We ran DFT-r2SCAN on NaCN2H (Pbcm) and found that its isochoric specific heat at 298 K is 1.23 J/(g K).
We ran r²SCAN+rVV10 on (H3O)NO3 (Pna2_1, orthorhombic) and found that its isochoric specific heat at 298 K is 1.11 J/(g K).
We ran DFT-r2SCAN on InGeF7 (P2_1, monoclinic) and found that its isochoric specific heat at 298 K is 0.567 J/(g K).
When AgCuCdSiSe4 (I-4, tetragonal) is calculated with DFT-r2SCAN, the isochoric specific heat at 298 K is 0.298 J/(g K).
We ran DFT-r2SCAN on Tm2O2S (P-3m1) and found that its isochoric specific heat at 298 K is 0.260 J/(g K).
When Ba3FeSbO7 (I4mm, tetragonal) is calculated with r²SCAN+U, the isochoric specific heat at 298 K is 0.356 J/(g K).
When Mg2PdF8 (C2/m, monoclinic) is calculated with DFT-r2SCAN, the isochoric specific heat at 298 K is 0.716 J/(g K).
When SrMgAsF (P4/nmm, tetragonal) is calculated with DFT-r2SCAN, the isochoric specific heat at 298 K is 0.447 J/(g K).
When γ-SeO2 is calculated with r²SCAN+rVV10, the isochoric specific heat at 298 K is 0.509 J/(g K).
When LiP (P2_1/c, monoclinic) is calculated with DFT-r2SCAN, the isochoric specific heat at 298 K is 1.14 J/(g K).
We ran r²SCAN+rVV10 on In2Te3 (I4_1md, tetragonal) and found that its isochoric specific heat at 298 K is 0.198 J/(g K).
When HgS2O7 (P2_1/c, monoclinic) is calculated with DFT-r2SCAN, the isochoric specific heat at 298 K is 0.432 J/(g K).